Simulation summary

1. NbSiAs(100) slab (space group P4/nmm), 8.7 Å thick film: GGA-PBE density of states within about 0.2 eV of the Fermi level 0.477 states/eV per atom
2. RuVO4 (space group Cmmm), (100) surface, 13.0 Å film: GGA-PBEsol density of states within about 0.2 eV of the Fermi level 0.569 states/eV per atom
3. Cr (space group Im-3m), (001) surface, 7.0 Å film: GGA-PBEsol (remark: doubtful) density of states within about 0.2 eV of the Fermi level 1.710 states/eV per atom
4. tantalum mononitride, (10-10) film, thickness ≈ 8 Å, W substituted for the outermost Ta: GGA-PBE density of states within about 0.2 eV of the Fermi level 0.750 states/eV per atom
5. titanium chromium nitride (Ti2CrN3) (space group I4/mmm), (110) surface plane, 4.2 Å thick film: GGA-PBE density of states within about 0.2 eV of the Fermi level 0.387 states/eV per atom, spin polarisation near the Fermi level -17.29 %, largest spin moment on one atom 2.221 μB
6. intermetallic CoPt(001) slab (space group P2/m), 12.9 Å thick film: GGA-PBEsol density of states within about 0.2 eV of the Fermi level 1.141 states/eV per atom, spin polarisation near the Fermi level -59.19 %, largest spin moment on one atom 1.912 μB
7. VSe2 (space group P-3m1): PBE+D3(BJ) density of states within about 0.2 eV of the Fermi level 0.639 states/eV per atom, mean Fermi velocity 3.331 10⁵ m/s, spin polarisation near the Fermi level -0.49 %, largest spin moment on one atom 0.493 μB
8. tantalum manganese germanide (TaMnGe4) (space group C2/m), (100) surface plane, 16.5 Å thick film: GGA-PBEsol density of states within about 0.2 eV of the Fermi level 0.477 states/eV per atom, spin polarisation near the Fermi level 4.09 %, largest spin moment on one atom 1.847 μB
9. intermetallic W2Mo (space group I4/mmm): WC density of states within about 0.2 eV of the Fermi level 0.521 states/eV per atom
10. intermetallic CuIn2 (space group C2/m): optB86b-vdW density of states within about 0.2 eV of the Fermi level 0.335 states/eV per atom, mean Fermi velocity 10.64 10⁵ m/s
11. Pb, (0001) film, about 12 Å thick: revPBE (remark: doubtful) density of states within about 0.2 eV of the Fermi level 0.584 states/eV per atom
12. tungsten aluminum nitride (WAlN2) (space group P3m1), (11-20) surface plane, 7.4 Å thick film: GGA-PBEsol density of states within about 0.2 eV of the Fermi level 0.178 states/eV per atom